Computed values

Calculations on In3Ga3As2P4 (Pmm2) with HSE06 hybrid DFT yield an electron band mass of 0.08 m_0. Calculations on KCd2AlS4 (I-42m) with AM05 yield an electron band mass of 0.19 m_0. With DFT (PBEsol), we obtain for ordered CuGa₀.₅Al₀.₅Te₂ (I4̄) (remark: doubtful) an electron band mass of 0.20 m_0. With vdW-DF-cx, we obtain for AuK₄RbAs₂ (R3̄m) an electron band mass of 0.21 m_0.